crystal; system; theory; theoretical bandgap of the photodiode absorber [eV]
cubic In2ZnS4; wavelength: 355, thickness: 2000, diameter: 50, bias: 3, gap: HSE06, bands: semilocal; HSE06, with r²SCAN's spin-orbit correction; 2.39